Computed values

DFT (r2SCAN) gives HfMn3Li8 in P3m1 (remark: not the ground state) a ΔEf of 0.3 eV per atom.

DFT (PBEsol) gives Ag3Ba2NiSi2 in P3m1 a ΔEf of -0.2 eV per atom.

DFT (PBEsol) predicts that ORuZr6 in P-1 has a ΔEf of -0.8 eV per atom.

TM predicts that CsH6RuTl in F-43m (remark: doubtful: it includes the strain energy of another functional's geometry) has a ΔEf of 0.3 eV per atom.